Calculated properties

Within HSE06, F-decorated O vacancy near the interface of amorphous HfO₂ on amorphous SiO₂ (2.7 Å into the amorphous HfO2 from interface 1) (remark: one site in one model; a metastable level; the glass itself may hold the carrier; includes a wider rearrangement of the stack; this method missed its lab check) is found to have a transition level above valence band of amorphous HfO2 (0/-1) of 4.72 eV.
Within HSE06+D3(BJ), interstitial O near the interface of amorphous HfO2 on monolayer MoS2 (0.0 Å into the monolayer MoS2 from interface 2, bonded to 1 Hf + 1 S at charge 0, bonded to 1 Hf + 1 S at charge -2) (remark: one site in one model; a metastable level; includes a wider rearrangement of the stack; not converged with the cell's size; this method missed its lab check) is found to have a transition level above valence band of amorphous HfO2 (-1/-2) of 2.86 eV and a transition level below conduction band of amorphous HfO2 (-1/-2) of 2.70 eV.
Within r²SCAN, O vacancy in the vicinity of the a-Al₂O₃/a-HfO₂ interface (1.9 Å into the amorphous Al2O3 from interface 1, at a site bonded to 3 Al) (remark: one site in one model; a metastable level in HSE06; the same calculation in HSE06 missed its lab check) is found to have a transition level above valence band of amorphous HfO2 (+1/0) of 2.80 eV.
a V_As defect in the vicinity of the interface between HfO₂ and the In-terminated (001) surface of InAs (5.0 Å into the InAs from interface 1, the upper cation-terminated (001) face of InAs against HfO2, at a site bonded to 4 In) was studied in HSE06 (remark: one site in one model; one charge is only metastable; this method missed its lab check), where its transition level above valence band of amorphous HfO2 (+2/+1) equals 2.24 eV, its transition level below conduction band of amorphous HfO2 (+2/+1) equals 3.31 eV, its transition level above valence band of InAs (+1/0) equals 0.81 eV, its transition level below conduction band of InAs (+1/0) equals -0.57 eV, its transition level above valence band of amorphous HfO2 (+1/0) equals 3.33 eV and its transition level below conduction band of amorphous HfO2 (+1/0) equals 2.22 eV.
interstitial O near the interface of amorphous HfO2 on amorphous In3GaZn2O8 (5.1 Å into the amorphous HfO2 from interface 1, bonded to 3 Hf + 1 O at charge +2, bonded to 3 Hf at charge -2) was studied in HSE06 (remark: one site in one model; one charge is only metastable; the glass itself may hold the carrier; the defect moves or rebonds away from this site; a charge may be bound only by the small cell; this method missed its lab check), where its transition level above valence band of amorphous HfO2 (+1/0) equals 0.08 eV and its transition level below conduction band of amorphous HfO2 (+1/0) equals 5.48 eV.
Within HSE06, interstitial O near the interface of amorphous HfO2 on amorphous In2O3 (1.0 Å into the amorphous In2O3 from interface 1, bonded to 1 Hf + 2 In at charge +2, bonded to 2 Hf + 2 In at charge -2) (remark: one site in one model; a metastable level; the glass itself may hold the carrier; the defect moves or rebonds away from this site; not converged with the cell's size; this method missed its lab check) is found to have a transition level above valence band of amorphous HfO2 (+1/0) of 0.98 eV and a transition level below conduction band of amorphous HfO2 (+1/0) of 4.58 eV.
Within HSE06, N on O's site near the interface of amorphous HfO2 on amorphous InGaZn4O7 (2.8 Å into the amorphous HfO2 from interface 2, at a site bonded to 3 Hf + 1 Zn) (remark: one site in one model; a metastable level; includes a wider rearrangement of the stack; not converged with the cell's size; this method missed its lab check) is found to have a transition level above valence band of amorphous HfO2 (+4/+3) of 2.10 eV and a transition level below conduction band of amorphous HfO2 (+4/+3) of 3.45 eV.